Computed values

Calculations on the gas-phase dissociative electron attachment e⁻ + SnCl2(C2H4) → SnCl(C2H4) + Cl⁻ with B2GP-PLYP-D3(BJ)//ωB97X-D3(BJ) (remark: not checked against measurements) yield an Eth (thermochemical, 0 K) of 0.24 eV.
With optB88-vdW//rev-vdW-DF2, we obtain for the reaction MoOCl4(g) + 2 CH3OH(g) → Mo(s) + 2 HCHO(g) + 1/2 O2(g) + 4 HCl(g) (remark: this method missed its lab check, putting depositions too far uphill) a reaction energy without zero-point or thermal corrections of 5.76 eV, a thermodynamic driving force as ΔG of reaction at 200 °C, each gas at 1 bar of 2.97 eV, a thermodynamic driving force as ΔG of reaction at 300 °C, each gas at 1 bar of 2.50 eV and a thermodynamic driving force as ΔG of reaction at 400 °C, each gas at 1 bar of 2.03 eV.
Calculations on the bound vacancy–boron pair in Cu (Fm-3m) (equilibrium vacancies, 1 bar B2H6 + 1 bar H2, compound formation excluded) with PBEsol on rescaled r²SCAN geometries (remark: not checked against measurements) yield a log10 of the boron solubility (atoms per host atom) at 100 °C of -14.3 and a log10 of the boron solubility (atoms per host atom) at 400 °C of -4.7.
With HSE06-D3(BJ)//r²SCAN+rVV10 with a CCSD(T) cluster correction, we obtain for the etch step (*O)3SiH + HF(g) → (*O)3SiF + H2(g) (HF replacing H) on α-cristobalite SiO2(101) with 4.9 Si-H per nm² (lateral cell size: 1.63 nm²) (remark: not checked against measurements) an adsorption energy ΔE_ads of the unreacted species (more negative = more strongly bound) of -0.23 eV, an energy of the separated products relative to the separated reactants of -1.44 eV, an energy change on forming the adsorbed products from the separated reactants of -1.51 eV and a desorption energy of the gas-phase product of 0.07 eV.